{"compound": "Sr3Mn2RuO9", "space_group": "P-3m1", "method": "HSE06", "calculated band gap [eV]": 0.00}
{"compound": "MnRuSi", "space_group": "Pnma", "method": "r2SCAN", "avg. Bader charge (Mn) [e]": 0.84, "avg. Bader charge (Ru) [e]": -1.30, "avg. Bader charge (Si) [e]": 0.46}